Calculated properties

Task: estimate the r²SCAN+rVV10 result for K2SbAsF10 [P1].
Answer: bulk modulus K 22 GPa

Q: What does r2SCAN give for hexagonal copper(I) arsenide [P6_3/mmc, no. 194]?
A: The bulk modulus K is 134 GPa.

Task: estimate the r2SCAN result for tetragonal Na2 O4 P1 Rb1 [I-42m, no. 121].
Answer: bulk modulus K 52 GPa

Q: What does r2SCAN give for orthorhombic O6 Sc4 Sr1 [Cmcm, no. 63]?
A: The bulk modulus K is 159 GPa.

Task: estimate the r²SCAN+U result for monoclinic Ag1 Au2 O12 V3 [C2/c, no. 15].
Answer: bulk modulus K 22 GPa

Q: What does r²SCAN+U give for tetragonal iron orthoniobate [I4_1md, no. 109]?
A: The bulk modulus K is 212 GPa.

Task: estimate the r²SCAN+rVV10 result for tetragonal Na1 Nb3 Ru8 Sn5 Sr2 [P4/mmm, no. 123].
Answer: bulk modulus K 66 GPa

Q: What does PBEsol give for orthorhombic Sb2 Tc1 [Pnnm, no. 58]?
A: The bulk modulus K is 118 GPa.

Task: estimate the r²SCAN+rVV10 result for monoclinic K4 Se3 Zn1 [P2_1/m, no. 11].
Answer: bulk modulus K 19 GPa

Task: estimate the r²SCAN+rVV10 result for hexagonal H2 Mg4 Mo2 N10 W3 [P6_3/mmc, no. 194].
Answer: bulk modulus K 182 GPa

Q: What does r2SCAN give for BaBiO3 [P-1]?
A: The bulk modulus K is 90 GPa.
When BaBiO3 (C2/m) is measured, the bulk modulus is 157 GPa (high-pressure X-ray diffraction).

Task: estimate the r2SCAN result for La4Si4O13 [P-1].
Answer: bulk modulus K 89 GPa

Task: estimate the r²SCAN+rVV10 result for ZnSe2O5 [Pbcn].
Answer: bulk modulus K 74 GPa

Task: estimate the r2SCAN result for monoclinic Hf20 Se12 Sr1 [P2/m, no. 10].
Answer: bulk modulus K 103 GPa

Task: estimate the r2SCAN result for rhombohedral C2 Sc1 Zr3 [R-3m, no. 166].
Answer: bulk modulus K 115 GPa

Task: estimate the r2SCAN result for tetragonal Ni7 Si8 Ta33 [I422, no. 97].
Answer: bulk modulus K 223 GPa